Calculated properties

r²SCAN+rVV10 run on otherwise unpassivated Si(001)-(2×1), reaction I* + H* → HI(g) (recombinative desorption) at neighbouring atoms of two dimers in one row (Si-I and Si-H), A = 2.36 nm² per surface cell (remark: a bare dimer is flat rather than buckled in some state; the reference surface relaxed to a lower form) finished: zero-point correction to the reaction energy (to the separated products) = -0.10 eV